DFT results

indium gallium zinc oxide in P2/m, Sn(Ga)–V(O) center, with an ordered cation distribution, O site with local environment 2 Ga + 2 Zn, mean neighbour distance 1.99 Å, net spin moment 0 μB when the charge is +3 and 1 μB when it is +2, in a metastable geometry when it is +3 | HISS (remark: one charge is never the lowest (negative U); the pair isn't bound at some charges; such values missed their lab check) | Franck–Condon relaxation energy in charge state +3 after a vertical transition from charge state +2 1.46 eV | dimensionless Huang–Rhys coupling constant S for the defect relaxing in charge state +3 from its charge +2 geometry 71 | effective mode energy in charge state +3, one-dimensional +3/+2 configuration coordinate 18 meV | Franck–Condon relaxation energy in charge state +2 after a vertical transition from charge state +3 1.66 eV | dimensionless Huang–Rhys coupling constant S for the defect relaxing in charge state +2 from its charge +3 geometry 65 | effective mode energy in charge state +2, one-dimensional +3/+2 configuration coordinate 23 meV
interstitial O in amorphous In-Ga-Zn oxide (In:Ga:Zn = 5:1:3), at a site where it rests at charge 0 as a peroxide ion, with O bonded to Zn at 1.97 Å, In at 2.35 Å, and O bonded to In at 2.11 Å, In at 2.16 Å | DFT-HSE06 (remark: a learned potential made the glass; not checked against measurements, and a related check on crystals missed; a single hole may be bound too weakly; one site in one model) | E_c − ε(0/1-) 0.39 eV | E_c − ε(1-/2-) 0.73 eV | ε(0/1-) − E_v 1.65 eV | ε(1-/2-) − E_v 1.32 eV
α-cristobalite SiO2(101) with 4.9 Q³ silanols per nm², ordered monolayer of the aminosilane C10H16F9NSi (O-H* + R-SiMe2(NMe2) → O-SiMe2R* + HNMe2, R = 1H,1H,2H,2H-perfluorohexyl), packing density 2.45 molecules/nm², 2 per supercell | optB88-vdW on rev-vdW-DF2 geometries (remark: this kind of calculation missed its lab check; such changes were mostly too negative) | coating-induced vacuum level shift without band bending 0.17 eV
ZrO2 in the tetragonal P42/nmc structure with Lu replacing 18.8% of the cations, charge-balanced by vacancies on 4.69% of the O sites, zero external stress, random alloy modelled by one Zr26Lu6O61 SQS | DFT-PBEsol (remark: the same calculation in r2SCAN+rVV10 missed its lab check; the polar phase is strongly distorted; nearer to cubic than to tetragonal) | E − E_Pca2_1 -60.3 meV per formula unit
Rh_5 on single-layer MoSe2, lowest in energy among the flat-lying isomers | r2SCAN+rVV10 (remark: the flat form isn't level) | shortest Rh-Rh bond length in the cluster 2.47 Å | min. distance to a surface selenium atom 2.29 Å | net atomic charge summed over the cluster, Bader method 0.11 e | cluster-projected net spin moment, Hirshfeld scheme 2.8 μB | adhesion energy of the cluster to the support, without cluster relaxation energy (positive = attractive) 6.27 eV
slab model of the orthorhombic Pca21 ZrO2 (011) surface (free-standing, 8 cation layers), polar c axis, 1×2 supercell, 1 OH⁻ adsorbed on the positive surface and as many H⁺ on the negative surface per 76 Å² cell | r2SCAN on r2SCAN+rVV10 geometries (remark: not checked against measurements) | E_rel of the parent crystal (reference: bulk monoclinic P21/c) 50.0 meV per cation
isolated neutral P–Pt atom pair, lowest-energy spin-unrestricted solution found | scalar-relativistic Hartree-Fock (remark: unlike r2SCAN's) | net number of unpaired electrons at 1.2 Å 3 | net number of unpaired electrons at 1.3 Å 3 | net number of unpaired electrons at 2 Å 3
Mo(110) with a terrace Cl density of 3.6 per nm², etch step *MoCl3 + *Cl → MoCl4(g) (the Mo is an adatom, and takes Cl from the terrace), surface unit cell of 1.12 nm² | RPBE//r2SCAN+rVV10 (remark: not checked against measurements) | E_a 0.40 eV